Computed values

formula & symmetry & theory & result \\
\hline
RbVMoCl6 & P312 & r2SCAN+U+rVV10 & density ρ 2.86 g/cc; formation energy with respect to competing phases 22 meV per atom \\
Hf3RhIr2Bi3 & P3m1 & r2SCAN+rVV10 & density ρ 14.05 g/cc; formation energy with respect to competing phases -40 meV per atom; cohesive energy per atom 6.12 eV per atom \\
monoclinic CuMn$_2$Cl$_6$ & C2/m & PBE & density ρ 2.69 g/cc; formation energy with respect to competing phases 13 meV per atom; cohesive energy per atom 3.13 eV per atom; electronic DOS g(E$_F$) 0.75 per eV per atom \\
orthorhombic CsCuS & Cmcm & r2SCAN+rVV10 & density ρ 4.13 g/cc; cohesive energy per atom 3.51 eV per atom \\